Simulation summary

With DFT-r2SCAN, we obtain for In2O3:Zr (Ia-3, [Zr] = 9.5×10²⁰ cm⁻³, 3.12% of In sites) (periodic array of neutral dopants, site beside 6 O, at the undoped r2SCAN lattice, a competing form, moved to the site beside 6 O, site symmetry -3) (remark: not checked against measurements) an energy relative to the preferred form with site symmetry 2 of 0.21 eV, a mean nearest-neighbour distance of zirconium of 2.116 Å and an off-site displacement of the zirconium atom of 0.00 Å.
With DFT-r2SCAN, we obtain for cubic In2O3 (Ia-3) doped with 1.9×10²¹ cm⁻³ Lu (6.25% of the In sites) (periodic array of neutral dopants, site beside 6 O, at the undoped r2SCAN lattice, a competing form, moved to the site beside 6 O, site symmetry -3) (remark: not checked against measurements) an energy relative to the preferred form with site symmetry 2 of 0.08 eV, a mean nearest-neighbour distance of lutetium of 2.200 Å and an off-site displacement of the lutetium atom of 0.00 Å.
With DFT-r2SCAN, we obtain for cubic In2O3 (Ia-3) doped with 1.9×10²¹ cm⁻³ Tl (6.25% of the In sites) (periodic array of neutral dopants, site beside 6 O, at the undoped r2SCAN lattice, a competing form, moved to the site beside 6 O, site symmetry -3) (remark: not checked against measurements) an energy relative to the preferred form with site symmetry 2 of 0.06 eV, a mean nearest-neighbour distance of thallium of 2.261 Å and an off-site displacement of the thallium atom of 0.00 Å.
Calculations on In2O3:Ti (Ia-3, [Ti] = 9.5×10²⁰ cm⁻³, 3.12% of In sites) (periodic array of neutral dopants, site beside 6 O, at the undoped r2SCAN lattice, a competing form, moved to the site beside 6 O, site symmetry -3) with DFT-r2SCAN (remark: not checked against measurements) yield an energy relative to the preferred form with site symmetry 2 of 0.15 eV, a mean nearest-neighbour distance of titanium of 2.008 Å and an off-site displacement of the titanium atom of 0.00 Å.
With DFT-r2SCAN, we obtain for In2O3 (Ia-3) with Ti on 6.25% of the In sites (1.9×10²¹ cm⁻³) (periodic array of neutral dopants, site beside 6 O, at the undoped r2SCAN lattice, a competing form, moved to the site beside 6 O, site symmetry -3) (remark: not checked against measurements) an energy relative to the preferred form with site symmetry 2 of 0.17 eV, a mean nearest-neighbour distance of titanium of 2.007 Å and an off-site displacement of the titanium atom of 0.00 Å.